Calculated properties

With r2SCAN, we obtain for the (11-20) surface of UV2O6 [P-31m] (4.9 Å film) a highest spin magnetic moment among all atomic sites of 1.539 Bohr magnetons.
With WC, we obtain for a (1 1 0)-oriented surface of tetragonal Ga₂MoTi₃ [P4/mmm] (film thickness 11.3 Å) (remark: doubtful: it includes the strain energy of another functional's geometry) a γ_surf of 2.04 J/m2.